Computed values

Task: estimate the Boltzmann equation in r2SCAN+U result for TiV$_2$O$_4$ (#227) (remark: without scattering by spins).
Answer: κ$_{lat}$ anisotropy ratio (max/min) at room temperature from BTE calculations using r2SCAN with a Hubbard U correction 1.00, lowest directional κ$_L$ at room temperature (r2SCAN+U, phonon BTE) 29.85 W m-1 K-1 and r2SCAN+U direction-averaged lattice thermal conductivity κ$_L$ at room temperature 29.8 W m-1 K-1

Q: What does Boltzmann equation in r2SCAN+U give for Li$_5$Ni$_3$Ti$_2$O$_{10}$ (#2) (remark: without scattering by spins)?
A: The κ$_{lat}$ anisotropy ratio (max/min) at room temperature from BTE calculations using r2SCAN with a Hubbard U correction is 1.28, the lowest directional κ$_L$ at room temperature (r2SCAN+U, phonon BTE) is 4.94 W m-1 K-1 and the r2SCAN+U direction-averaged lattice thermal conductivity κ$_L$ at room temperature is 5.76 W m-1 K-1.

Task: estimate the Boltzmann equation in r2SCAN+U result for CaMo$_2$O$_4$ (#227) (remark: without scattering by spins).
Answer: κ$_{lat}$ anisotropy ratio (max/min) at room temperature from BTE calculations using r2SCAN with a Hubbard U correction 1.00, lowest directional κ$_L$ at room temperature (r2SCAN+U, phonon BTE) 13.79 W m-1 K-1 and average lattice thermal conductivity at room temperature from the Boltzmann transport equation with r2SCAN+U 13.79 W m-1 K-1

Task: estimate the Boltzmann equation in r2SCAN+U result for SrCu$_2$O$_3$ (#65) (remark: without scattering by spins).
Answer: κ$_{lat}$ anisotropy ratio (max/min) at room temperature from BTE calculations using r2SCAN with a Hubbard U correction 2.67, lowest directional κ$_L$ at room temperature (r2SCAN+U, phonon BTE) 4.60 W m-1 K-1 and r2SCAN+U direction-averaged lattice thermal conductivity κ$_L$ at room temperature 8.43 W m-1 K-1